Computed values

| Crystal | Symmetry | Functional | Mean Bader charge (Cs) [e] | Mean Bader charge (Ca) [e] | Mean Bader charge (Pu) [e] | Mean Bader charge (F) [e] |
|---|---|---|---|---|---|---|
| CsCaPuF₆ | Imma, #74 | r2SCAN+U | 0.94 | 1.68 | 2.31 | -0.82 |